{"compound": "low-density a-InGaZnO₄ (ρ = 5.24 g/cm³)", "system": "Zn atom (bonded to 4 O at 1.92 to 2.11 Å), quenched sample no. 4, free of defects", "method": "DFT (r2SCAN)", "remark": "such values missed their lab check; a learned potential made the glass", "nuclear quadrupole coupling constant C_Q of ⁶⁷Zn [MHz]": -18.4, "ηQ": 0.85}